Ti3Zn3N (Fd-3m), P substituting for N, 1 in 4 / DFT (r2SCAN) / substitution energy: 2.02 eV
CdAg$_2$SiSe$_3$Te (Cm, #8), $\mathrm{Ga_{Cd}}$, 1 in 4 / PET-MAD-S 1.6 (machine-learned potential) / substitution energy: 0.81 eV
ZrF4 (I41/amd), Sb substituting for Zr, 1 in 8 / PET-OMat-S (machine-learned potential) / substitution energy: 8.23 eV
rhombohedral tetraaluminium tricarbide, $\mathrm{Sb_{C}}$ (5-fold site), 1 in 27 / DFT-PBEsol / substitution energy: 5.64 eV
Na$_2$K$_2$SSe (P4mm, #99), $\mathrm{As_{S}}$, 1 in 4 / DFT (r2SCAN) / substitution energy: 3.14 eV
Ni$_2$PdSi$_4$ (R$\bar{3}$m, #166), $\mathrm{Ga_{Si}}$ (9-fold site), 1 in 16 / DFT (r2SCAN) / substitution energy: -0.08 eV
AlIn$_4$PAs$_4$ (I$\bar{4}$m2, #119), $\mathrm{Zn_{In}}$ (next to 2 As and 2 P), 1 in 12 / DFT (r2SCAN) / substitution energy: 0.80 eV
chalcopyrite-type zinc germanium diphosphide, $\mathrm{Cu_{Zn}}$, 1 in 10 / DFT-PBEsol / substitution energy: 0.74 eV
Ga$_4$Pd$_4$Y$_3$ (C2/m, #12), $\mathrm{Sn_{Ga}}$, 1 in 12 / DFT (r2SCAN) / substitution energy: 0.28 eV
In$_8$P$_5$Sb$_3$ (P1, #1), $\mathrm{As_{Sb}}$ (site 1 of 3), 1 in 6 / hybrid DFT (HSE06) (remark: doubtful: it includes the strain energy of another functional's geometry) / substitution energy: -0.42 eV
Zr$_5$Te$_6$ (P$\bar{3}$m1, #164), $\mathrm{P_{Te}}$ (site 3 of 3), 1 in 18 / DFT (r2SCAN) / substitution energy: -0.12 eV
SnCuBa (P6$_3$/mmc, #194), $\mathrm{Ni_{Cu}}$, 1 in 8 / r2SCAN+rVV10 / substitution energy: 0.34 eV